Calculations on the reaction SiH2Cl2(g) → SiH2Cl* + Cl* (dissociative adsorption) at the two atoms of one dimer (bare Si and bare Si) on otherwise H-covered Si(001)-2×1, with one C atom just under the site (2.36 nm² cell) with HSE06-D3(BJ)//r2SCAN+rVV10 (remark: not checked against measurements) yield an energy of adsorption before reaction, with negative values for bound states of -0.63 eV and an overall reaction energy, from the separated reactants to the product of -2.71 eV.
Calculations on the ligand transfer O* + BF3 → O-BF2* + F*, which hands F to a top Al atom (originally bonded to 3 O) on adsorbate-free amorphous Al2O3 (surface unit cell of 1.11 nm²) with r2SCAN+rVV10 (remark: not checked against measurements; one patch of a glass that a learned potential made) yield an energy of adsorption before the reaction step (negative if bound) of -1.76 eV and a reaction energy ΔEr from the isolated reactants to the product of -2.39 eV.
With HSE06-D3(BJ)//r2SCAN+rVV10 with a ωB97M-V cluster correction, we obtain for the etch step (*Ge)2(*GeH)Si(OH) + HF(g) → (*Ge)2(*GeH)SiF + H2O(g) (HF replacing OH) on OH/H-terminated Si0.5Ge0.5(100) (OH on Si and H on Ge in each dimer, alternating sides of the row) (Si site, starting coordination 1 O (1.66 Å) + 3 Ge (2.39, 2.39, 2.46 Å), rupture of the 1.66 Å bond, lateral cell area 1.22 nm²) (remark: not checked against measurements; one random arrangement of the alloy) an energy change on adsorption of the intact reactant (negative if bound) of -0.61 eV, an energy of the separated products relative to the separated reactants of -0.39 eV, a relative energy of the adsorbed product state (separated reactants = 0) of -0.83 eV and a desorption energy E_des of the volatile product of 0.44 eV.
With RPBE//r2SCAN+rVV10, we obtain for the reaction SiH4(g) → SiH3* + H* (dissociative adsorption; SiH3 goes to the Sb atom and H to the Si atom) at the two atoms of one dimer (bare Si and bare Sb) on clean Si(001) 2×1 (surface cell area 2.36 nm²) (remark: not checked against measurements) an energy of adsorption before reaction, with negative values for bound states of 0.17 eV and an energy of the product at the best site found, relative to the separated reactants of -0.31 eV.
With ωB97M-V//r2SCAN+rVV10 with a CCSD(T) cluster correction, we obtain for the reaction Si3H8(g) + H* → SiH3* + Si2H6(g) (exchange with a surface group; the two bonds swap partners) at a surface Ge atom on H-covered Ge(111) (1.25 nm² cell) (remark: not checked against measurements) an energy of adsorption before reaction, with negative values for bound states of -0.40 eV, an overall reaction energy, from separated reactants to separated products of -0.41 eV, an energy change from separated reactants to products still adsorbed on the surface of -0.70 eV and a desorption energy of the gas-phase product of 0.30 eV.
With HSE06-D3(BJ)//r2SCAN+rVV10, we obtain for the reaction AsH2C(CH3)3(g) → AsHC(CH3)3* + H* (dissociative adsorption) at neighbouring atoms of two dimers in one row (bare Si and bare Si) on otherwise H-saturated Si(001)(2×1) (surface cell area 2.36 nm²) (remark: not checked against measurements) an energy of adsorption before reaction, with negative values for bound states of -1.46 eV and an overall reaction energy, from the separated reactants to the product of -2.99 eV.
Calculations on the reaction O-H* + Si2Cl6 → O-Si(SiCl3)Cl2* + HCl (first ligand exchange; SiCl3 = trichlorosilyl) on hydroxylated monoclinic HfO2(-111) with 2.3 terminal and 2.3 bridging OH/nm² (surface cell area 1.31 nm²) with RPBE//r2SCAN+rVV10 (remark: not checked against measurements) yield an energy of adsorption before reaction, with negative values for bound states of 0.55 eV, an overall reaction energy, from separated reactants to separated products of -0.02 eV, an energy change from separated reactants to products still adsorbed on the surface of -0.05 eV and a desorption energy of the gas-phase product of 0.03 eV.
With RPBE//r2SCAN+rVV10, we obtain for the etch step SF6(g) → 5 F (each on 3 Nb) + SF (on 3 Nb) (SF6 breaking its S-F bond) on bare Nb(110) (1.23 nm² cell) (remark: not checked against measurements) an energy of adsorption before the reaction step (negative if bound) of 0.16 eV and a reaction energy ΔEr from the isolated reactants to the product of -13.61 eV.
With HSE06-D3(BJ)//r2SCAN+rVV10 with a ωB97M-V cluster correction, we obtain for the reaction O-SiH2(NEt2)* + NH2 → O-SiH(NEt2)* + NH3 (hydrogen abstraction by a radical; following O-H* + SiH2(NEt2)2 → O-SiH2(NEt2)* + HNEt2; the grafted Si is bonded to one O of the surface) on α-cristobalite SiO2(101) with 4.9 single silanols per nm² (1.63 nm² cell) (remark: not checked against measurements; no other adsorption site was searched) an energy change on reactant adsorption (adsorbed minus separated) of -0.38 eV.
Calculations on the etch step *Zr + *OH + HCl(g) → *Zr-Cl + H2O(g) (HCl turning OH into H2O; once the site has reacted with 1 HCl) on bare monoclinic ZrO2(-111) (1.33 nm² cell) with rev-vdW-DF2//r2SCAN+rVV10 (remark: not checked against measurements) yield an energy of adsorption before the reaction step (negative if bound) of -0.42 eV and a reaction energy with products still adsorbed, relative to the separated reactants of -0.80 eV.
With HSE06-D3(BJ)//r2SCAN+rVV10, we obtain for the ligand transfer F* + SnCl4 → Cl* + SnFCl3, which hands Cl to a top Ga atom (originally bonded to 3 F and 2 O) on fluorinated β-Ga2O3(010), with 11.6 F per nm² (1.37 nm² cell) (remark: not checked against measurements; the surface is metastable, as it has a lower form) an energy of adsorption before the reaction step (negative if bound) of -1.33 eV, a net reaction energy including product desorption, relative to the separated reactants of -0.10 eV, a reaction energy with products still adsorbed, relative to the separated reactants of -1.47 eV and a desorption energy of the volatile product of 1.37 eV.
Calculations on the reaction GaCl3(g) → GaCl2* + Cl* (dissociative adsorption; GaCl2 goes to the P atom and Cl to the In atom) at the two atoms of one dimer (bare In and bare P) on clean InP(001)-2×4 with mixed dimers (2.77 nm² cell) with rev-vdW-DF2//r2SCAN+rVV10 (remark: not checked against measurements) yield an energy of adsorption before reaction, with negative values for bound states of -1.83 eV and an overall reaction energy, from the separated reactants to the product of -1.49 eV.
Calculations on the reaction O-H* + ZnEt2 → O-ZnEt* + C2H6 (first ligand exchange) on amorphous InGaZnO4 surface with an OH density of 6.9 nm⁻² (surface cell area 1.16 nm²) with rev-vdW-DF2//r2SCAN+rVV10 (remark: not checked against measurements; one patch of a glass that a learned potential made) yield an energy of adsorption before reaction, with negative values for bound states of -0.93 eV, an overall reaction energy, from separated reactants to separated products of -1.34 eV, a reaction energy ΔE, separated reactants → separated products, at the most favorable site found of -1.53 eV, an energy change from separated reactants to products still adsorbed on the surface of -1.63 eV and a desorption energy of the gas-phase product of 0.28 eV.
Calculations on the reaction N-W(NtBu)2(NMe2)* + NH3 → N-W(NtBu)2(NH2)* + HNMe2 (co-reactant's ligand exchange; following N-H* + W(NtBu)2(NMe2)2 → N-W(NtBu)2(NMe2)* + HNMe2; the grafted W is bonded to one NH of the surface) on (0001) surface of β-Si3N4 covered by 6.0 NH2 and 6.0 NH per nm² (surface cell area 1.50 nm²) with RPBE//r2SCAN+rVV10 (remark: not checked against measurements) yield an energy of adsorption before reaction, with negative values for bound states of 0.42 eV, an overall reaction energy, from separated reactants to separated products of -0.06 eV, a reaction energy ΔE, separated reactants → separated products, at the most favorable site found of -0.12 eV, an energy change from separated reactants to products still adsorbed on the surface of 0.75 eV and a desorption energy of the gas-phase product of -0.82 eV.
With HSE06-D3(BJ)//r2SCAN+rVV10, we obtain for the etch step *TiF2 + HF(g) → *TiF2-F + H (on 1 O) (HF splitting its H-F bond; once the site has reacted with 2 HF) on tetragonal SrTiO3(001) exposing a bare TiO2 surface plane (surface unit cell of 1.21 nm²) (remark: not checked against measurements; the reference surface relaxed to a lower form) an energy of adsorption before the reaction step (negative if bound) of -0.46 eV.
With rev-vdW-DF2//r2SCAN+rVV10, we obtain for the reaction O-H* + AlMe2Cl → O-AlMeCl* + CH4 (first ligand exchange) on amorphous Ta2O5 surface with an OH density of 4.7 nm⁻² (surface cell area 1.27 nm²) (remark: not checked against measurements; one patch of a glass that a learned potential made; other bonds change too) an energy of adsorption before reaction, with negative values for bound states of -2.06 eV.
Calculations on the reaction ZnEt2 → ZnEt* + Et* (dissociative adsorption) on Mo(110), with half a layer of O in threefold hollows (2×1) (1.12 nm² cell) with r2SCAN+rVV10 (remark: not checked against measurements) yield an energy of adsorption before reaction, with negative values for bound states of -1.28 eV and an overall reaction energy, from the separated reactants to the product of -1.89 eV.
With r2SCAN+rVV10, we obtain for the reaction N-AlMe2* + NH2 → N-AlMe(CH2)* + NH3 (hydrogen abstraction by a radical; following N-H* + AlMe3 → N-AlMe2* + CH4; the grafted Al is bonded to one N and one NH2 of the surface) on AlN(10-10) with every surface Al capped by one NH2 and every surface N by one H (0.93 nm² surface cell) (remark: not checked against measurements; no other adsorption site was searched) an energy change on reactant adsorption (adsorbed minus separated) of -0.19 eV.
With r2SCAN+rVV10, we obtain for the reaction AsH3(g) → AsH2* + H* (dissociative adsorption) at the two atoms of one dimer (bare Si and bare Si) on clean Si(001)-2×1, with one As atom in the nearest like top site that isn't bonded to the site (2.36 nm² cell) (remark: not checked against measurements; the adsorbed state is at another site) an energy of adsorption before reaction, with negative values for bound states of -1.03 eV.
Calculations on the reaction H2O(g) + H* → OH* + H2(g) (exchange with a surface group; the molecule's H atom bonds to the surface group's H atom, and the rest of the molecule stays on the surface) at a surface Ga atom on H-covered (0001) surface of GaN (three out of four top-layer atoms carry H, 1.05 nm² simulation cell) with RPBE//r2SCAN+rVV10 (remark: not checked against measurements) yield an energy of adsorption before reaction, with negative values for bound states of -0.70 eV, an overall reaction energy, from separated reactants to separated products of -0.09 eV, an energy change from separated reactants to products still adsorbed on the surface of -0.06 eV and a desorption energy of the gas-phase product of -0.03 eV.
Calculations on the ligand transfer F* + NbCl5 → Cl* + NbFCl4, which hands Cl to the added Al atom (originally bonded to 5 F) on α-AlF3(01-12) decorated with a single added AlF3 unit (surface unit cell of 1.92 nm²) with RPBE//r2SCAN+rVV10 (remark: not checked against measurements) yield an energy of adsorption before the reaction step (negative if bound) of -0.23 eV, a net reaction energy including product desorption, relative to the separated reactants of 0.04 eV, a reaction energy with products still adsorbed, relative to the separated reactants of -0.20 eV and a desorption energy of the volatile product of 0.24 eV.